DFT results

PBEsol run on LiZrRhPb (F-43m), Ge substitutional on Pb (Ge_Pb), site fraction 1/8 finished: calculated widest DOS gap near the Fermi level E_F = 1.197 eV, calculated highest occupied to lowest unoccupied eigenvalue gap = 1.197 eV
PBEsol run on BaSr2Cu (R3m), K substituting for Sr (site 2 of 2), 1 in 14 finished: substitutional energy = 0.8 eV
vdW-DF-cx run on Sc₅S₇ (C2/m), Se substitutional on S (Se_S) (site 4 of 4), site fraction 1/21 finished: density of states within about 0.4 eV of the Fermi energy = 0.258 states/eV per atom
HSE06 run on Ru2Ir3Co2 (C2/m), (100) surface, 4.3 Å film (remark: doubtful: the run may have ended in a false, metastable or unconverged electronic or spin state) finished: density of states within about 0.2 eV of the Fermi energy = 0.463 states/eV per atom, spin polarization near E_F = -6.05 %, maximum atom-resolved spin moment = 2.501 Bohr magnetons
PBEsol run on La₂Pd₄InSi₃ (P-4m2), Au substitutional on Pd (Au_Pd) (site 3 of 3), site fraction 1/16 finished: substitutional energy = 0.4 eV
r2SCAN+SOC run on BaCaS₂ (P6₃/mmc), Na substitutional on Ca (Na_Ca), site fraction 1/8 finished: substitutional energy = 4.0 eV
HSEsol run on Ca2MgAg3 (P-3m1), (10-10) surface, 4.3 Å film (remark: doubtful) finished: work function Φ = 3.1 eV
HSE06 run on MgCd₄O₅(100) surface (I-4), 3.9 Å slab (remark: doubtful: it includes the strain energy of another functional's geometry) finished: specific surface energy = 1.3 J m⁻²
HSE06 run on Hf₃Ti₂C₅ (C2/m), Ta substitutional on Ti (Ta_Ti), site fraction 1/6 (remark: doubtful: it includes the strain energy of another functional's geometry) finished: substitutional energy = -0.3 eV
SCAN+rVV10 run on GeSSe (P2₁/c), sheet, 1L finished: conduction band minimum below the vacuum level = 3.7 eV
PBEsol run on Cu3PtZn (C2/c) finished: formation enthalpy = -0.2 eV atom⁻¹
PBEsol run on AcZnAsO (P4/nmm), (100) surface, 4.1 Å film finished: E_vac − E_VBM = 4.2 eV
rVV10 run on W₂MoSe₂Te₄ (P-6m2) finished: calculated widest DOS gap near the Fermi level E_F = 0.211 eV, calculated highest occupied to lowest unoccupied eigenvalue gap = 0.211 eV
LDA run on Ag₂CdGeTe₂S₂ (C2) finished: calculated VBM–CBM gap = 0.2 eV
r2SCAN run on lithium niobate-type zinc metagermanate, Fe substitutional on Ge (Fe_Ge), site fraction 1/8 finished: lattice parameter a = 5.020 angstrom, length of lattice vector c = 13.11 angstrom, average nearest-neighbor distance at the 6-coordinate dopant site = 1.955 angstrom, ΔV/V (per-atom volumes) = 0.575 %
WC run on TiNb₂Sn(110) surface (F-43m), 4.6 Å slab finished: work function Φ = 4.0 eV